Calculated properties

- Sc(C2H5)I2 on Al/Sc-terminated Al3Sc(111): rev-vdW-DF2 shortest Sc–Al bond length between adsorbate and surface 2.80 Å, shortest Sc_ads–Sc_surf distance 3.46 Å, shortest C–Sc bond length between adsorbate and surface 2.53 Å, shortest H–Sc bond length between adsorbate and surface 2.25 Å, shortest I–Sc bond length between adsorbate and surface 2.93 Å, d_max(Sc-C) within the adsorbate 2.69 Å